Simulation summary

* As vacancy with added N near the interface of Al₂O₃ on GaAs(001) terminated by Ga, 1.7 Å deep in GaAs, from interface 1 at its cation-terminated top (001) face bordering Al₂O₃: r²SCAN (remark: one site in one model; shallow levels aren't counted) equilibrium defect charge state across the full band gap of GaAs 0.00 e